Computed values

We ran HSE06 ΔSCF on r2SCAN+rVV10 geometries on a C atom (in C8H20N2OTa; bonded to N and 3 C) of the adsorbed product of the step O-Ta(NtBu)(NEt2)2* + H2O → O-Ta(NtBu)(NEt2)(OH)* + HNEt2 (earlier: Ta(NtBu)(NEt2)3 binds at O-H and loses NEt2 as HNEt2) on hydroxyl-covered monoclinic HfO2(-111) with OH densities of 2.3 nm⁻² (terminal) and 2.3 nm⁻² (bridging) (adsorbate coverage of 0.76 per nm²) (remark: its lab check passed, but had no case like this; the product may have lower forms) and found that its core-level C 1s binding energy (from the vacuum level of the adsorbate-free surface, calibrated to one measured line) is 290.74 eV.